SrGe(PO4)2 in C2/m, electrons by r²SCAN+SOC -> Seebeck coefficient α for a doping density of 1e+18/cm³ at 600 K -558 μV/K, Seebeck coefficient α for a doping density of 1e+19/cm³ at 600 K -362 μV/K, Seebeck coefficient α for a doping density of 1e+20/cm³ at 600 K -191 μV/K, Seebeck coefficient α for a doping density of 1e+21/cm³ at 600 K -95 μV/K
barium hexafluoroantimonate in P-1, no. 2, holes by HSE06+SOC (remark: The holes are so heavy that they may hop rather than move in bands, which the calculation assumes) -> Seebeck coefficient α for a doping density of 1e+18/cm³ at 600 K 879 μV/K, Seebeck coefficient α for a doping density of 1e+19/cm³ at 600 K 681 μV/K, Seebeck coefficient α for a doping density of 1e+20/cm³ at 600 K 483 μV/K, Seebeck coefficient α for a doping density of 1e+21/cm³ at 600 K 285 μV/K
P2TeSe6 in R3, no. 146, negative charge carriers (e⁻) by r²SCAN+SOC (remark: The undoped crystal's own electrons and holes change the coefficient by 10 μV/K or more up to 10¹⁸ per cm³ at 900 K, and the second set's often at heavier doping and lower temperature too. Those values hang on the gap, and on giving electrons and holes the same relaxation time. r2SCAN usually makes a gap too narrow. HSE06 gives these bands a gap of 1.58 eV) -> Seebeck coefficient α for a doping density of 1e+18/cm³ at 600 K -698 μV/K, Seebeck coefficient α for a doping density of 1e+19/cm³ at 600 K -500 μV/K, Seebeck coefficient α for a doping density of 1e+20/cm³ at 600 K -303 μV/K, Seebeck coefficient α for a doping density of 1e+21/cm³ at 600 K -122 μV/K
Hg3SiS2F6 in P-3m1, no. 164, negative charge carriers (e⁻) by r²SCAN+SOC -> Seebeck coefficient α for a doping density of 1e+18/cm³ at 600 K -546 μV/K, Seebeck coefficient α for a doping density of 1e+19/cm³ at 600 K -349 μV/K, Seebeck coefficient α for a doping density of 1e+20/cm³ at 600 K -163 μV/K, Seebeck coefficient α for a doping density of 1e+21/cm³ at 600 K -44 μV/K
Ca3Te2Se in Immm, electrons by r²SCAN+SOC -> Seebeck coefficient α for a doping density of 1e+18/cm³ at 600 K -581 μV/K, Seebeck coefficient α for a doping density of 1e+19/cm³ at 600 K -384 μV/K, Seebeck coefficient α for a doping density of 1e+20/cm³ at 600 K -195 μV/K, Seebeck coefficient α for a doping density of 1e+21/cm³ at 600 K -59 μV/K
LaY2TaO7 in Cmcm, no. 63, negative charge carriers (e⁻) by r²SCAN+SOC -> Seebeck coefficient α for a doping density of 1e+18/cm³ at 600 K -704 μV/K, Seebeck coefficient α for a doping density of 1e+19/cm³ at 600 K -506 μV/K, Seebeck coefficient α for a doping density of 1e+20/cm³ at 600 K -310 μV/K, Seebeck coefficient α for a doping density of 1e+21/cm³ at 600 K -121 μV/K
ruarsite (RuAsS) in P21/c, holes by r²SCAN+SOC (remark: The undoped crystal's own electrons and holes change the coefficient by 10 μV/K or more up to 10¹⁹ per cm³ at 900 K, and the second set's often at heavier doping and lower temperature too. Those values hang on the gap, and on giving electrons and holes the same relaxation time. r2SCAN usually makes a gap too narrow. HSE06 gives these bands a gap of 1.51 eV) -> Seebeck coefficient α for a doping density of 1e+18/cm³ at 600 K 772 μV/K, Seebeck coefficient α for a doping density of 1e+19/cm³ at 600 K 574 μV/K, Seebeck coefficient α for a doping density of 1e+20/cm³ at 600 K 377 μV/K, Seebeck coefficient α for a doping density of 1e+21/cm³ at 600 K 186 μV/K
AgPt2S4 in P2/m, no. 10, holes by HSE06+SOC -> Seebeck coefficient α for a doping density of 1e+18/cm³ at 600 K 579 μV/K, Seebeck coefficient α for a doping density of 1e+19/cm³ at 600 K 382 μV/K, Seebeck coefficient α for a doping density of 1e+20/cm³ at 600 K 195 μV/K, Seebeck coefficient α for a doping density of 1e+21/cm³ at 600 K 75 μV/K
Ba(ClO4)2·3H2O in P6_3/m, no. 176, negative charge carriers (e⁻) by r²SCAN+SOC -> Seebeck coefficient α for a doping density of 1e+18/cm³ at 600 K -506 μV/K, Seebeck coefficient α for a doping density of 1e+19/cm³ at 600 K -310 μV/K, Seebeck coefficient α for a doping density of 1e+20/cm³ at 600 K -133 μV/K
BiAlS3 in P21/c, holes by r²SCAN+SOC -> Seebeck coefficient α for a doping density of 1e+18/cm³ at 600 K 714 μV/K, Seebeck coefficient α for a doping density of 1e+19/cm³ at 600 K 517 μV/K, Seebeck coefficient α for a doping density of 1e+20/cm³ at 600 K 323 μV/K, Seebeck coefficient α for a doping density of 1e+21/cm³ at 600 K 148 μV/K
Mg4ZrN4 in P-1, no. 2, holes by r²SCAN+SOC -> Seebeck coefficient α for a doping density of 1e+18/cm³ at 600 K 752 μV/K, Seebeck coefficient α for a doping density of 1e+19/cm³ at 600 K 553 μV/K, Seebeck coefficient α for a doping density of 1e+20/cm³ at 600 K 356 μV/K, Seebeck coefficient α for a doping density of 1e+21/cm³ at 600 K 163 μV/K
Cs3AuGe4 in Pmmn, no. 59, negative charge carriers (e⁻) by r²SCAN+SOC (remark: The undoped crystal's own electrons and holes change the coefficient by 10 μV/K or more up to 10¹⁸ per cm³ at 900 K, and the second set's often at heavier doping and lower temperature too. Those values hang on the gap, and on giving electrons and holes the same relaxation time. r2SCAN usually makes a gap too narrow. HSE06 gives these bands a gap of 1.24 eV) -> Seebeck coefficient α for a doping density of 1e+18/cm³ at 600 K -599 μV/K, Seebeck coefficient α for a doping density of 1e+19/cm³ at 600 K -401 μV/K, Seebeck coefficient α for a doping density of 1e+20/cm³ at 600 K -209 μV/K, Seebeck coefficient α for a doping density of 1e+21/cm³ at 600 K -64 μV/K
Sc2S3 in Fddd, holes by r²SCAN+SOC -> Seebeck coefficient α for a doping density of 1e+18/cm³ at 600 K 622 μV/K, Seebeck coefficient α for a doping density of 1e+19/cm³ at 600 K 425 μV/K, Seebeck coefficient α for a doping density of 1e+20/cm³ at 600 K 238 μV/K, Seebeck coefficient α for a doping density of 1e+21/cm³ at 600 K 87 μV/K
Sr2TeS in R-3m, holes by r²SCAN+SOC -> Seebeck coefficient α for a doping density of 1e+18/cm³ at 600 K 521 μV/K, Seebeck coefficient α for a doping density of 1e+19/cm³ at 600 K 326 μV/K, Seebeck coefficient α for a doping density of 1e+20/cm³ at 600 K 156 μV/K, Seebeck coefficient α for a doping density of 1e+21/cm³ at 600 K 66 μV/K
zincblende indium nitride, holes by HSE06+SOC -> Seebeck coefficient α for a doping density of 1e+18/cm³ at 600 K 390 μV/K, Seebeck coefficient α for a doping density of 1e+19/cm³ at 600 K 498 μV/K, Seebeck coefficient α for a doping density of 1e+20/cm³ at 600 K 307 μV/K, Seebeck coefficient α for a doping density of 1e+21/cm³ at 600 K 131 μV/K
Li2BeSiO4 in Pc, holes by r²SCAN+SOC -> Seebeck coefficient α for a doping density of 1e+18/cm³ at 600 K 798 μV/K, Seebeck coefficient α for a doping density of 1e+19/cm³ at 600 K 599 μV/K, Seebeck coefficient α for a doping density of 1e+20/cm³ at 600 K 402 μV/K, Seebeck coefficient α for a doping density of 1e+21/cm³ at 600 K 216 μV/K